Simulation summary

When a single copper adatom at an A-type step, with its square microfacet, on Hf(0001) is calculated with transition-state theory on r²SCAN+rVV10 with PBEsol's prefactor (remark: this method missed its lab check on barriers; the slab's magnetism may be an artefact; the prefactor is assumed, and may be tenfold off), the exchange rate per path for step descent at 25 °C is 0.0013 s⁻¹, the exchange rate per path for step descent at 100 °C is 1.4 s⁻¹, the exchange rate per path for step descent at 250 °C is 4300 s⁻¹ and the exchange rate per path for step descent at 400 °C is 370000 s⁻¹.